* rhombohedral AgO$_2$ (silver oxide) [R$\bar{3}$m]: DFT (r2SCAN) formation energy 0.04 eV/atom
* monoclinic NaLaAlF$_7$ (sodium lanthanum aluminum fluoride) [P2$_1$]: r²SCANh calculated E$_g$ (direct) 8.96 eV, ρ$_{calc}$ 4.17 g cm⁻³, energy above the convex hull of competing phases 33 meV per atom
* SrZrSiO5 [C2/c]: DFT (r2SCAN) average volume per atom 13.5 Å3/atom
* LiBaH3 [Pm-3m]: AFQMC on cohesion (with the RPA's size correction) cohesive energy from auxiliary-field quantum Monte Carlo 2.75 eV/atom, relative correlation contribution to the cohesive energy 28 %